First-principles data

Task: estimate the HSE06-D3//r2SCAN+rVV10 result for Hf(OEt)4 adsorbed on Si(100)-(2×1), with one H on each dimer atom (molecular adsorbate, areal density 0.42 nm⁻²) (remark: not checked against measurements; counts from the monomer, though the vapour can be largely dimers).
Answer: E_ads (negative for stable adsorption) -0.77 eV